Simulation summary

## Rb2PdS2 [Immm], -0.5% uniaxial strain along [100]
r2SCAN+SOC results
volume per atom: 26.4 Å3/atom

## TaTiN2 [#150], cell parameters taken from TaMoN2
r²SCAN results
electron-phonon resistivity at 300 K: 49.1 μΩ·cm

## Y5Zn [P4/mmm]
SevenNet-0 (machine-learned potential) results
softest optical mode frequency at q = 0 (negative if unstable): 29.07 cm-1

## HfZrCTe [#187]
GGA-PBEsol results
bulk elastic modulus: 152 GPa

## TaW5 [#65], pressurized to 3 GPa
GGA-PBEsol results
remark: without LO-TO splitting
ω_max(Γ): 223 cm-1

## Sc2HfCu [P4/mmm], +0.5% uniaxial strain along [001]
HSE12s+SOC results
computed VBM–CBM gap: 0.00 eV

## ordered Sn0.5Ge0.5 [#186]
LDA results
volume per atom: 27.2 Å3/atom

## Ca5NbO6 [#12], +2.4% uniaxial deformation along [100]
r²SCAN results
computed VBM–CBM gap: 0.00 eV

## Cs2Te5 [#12]
HSEsol results
computed minimum direct band gap: 1.249 eV

## ordered Cs0.25Rb0.75Br2 [#8]
PET-OMat-S+D3(BJ) (machine-learned potential) results
speed of sound (shear waves, polycrystal): 0.957 km s⁻¹
Debye temperature from elastic constants: 92.28 K

## CrVO4-type InPO4 [#63]
DD-RSH-CAM results
computed VBM–CBM gap: 6.95 eV
experiment: band gap = 3.8 eV

## Ta5Pd2 [#139], +2.4% equibiaxial strain in (001), other strain components zero
LDA results
electronic density of states near the Fermi level (within about 0.2 eV): 0.894 states/eV per atom